First-principles data

Within HSE06 hybrid DFT, a neutral vacant Mo site (site 2 of 3) in triclinic Hf2Ta3Mo3C8 in No. 1 (32-atom cell, from the pure elements) (remark: doubtful: it includes the strain energy of another functional's geometry) is found to have an E_f of 2.82 eV.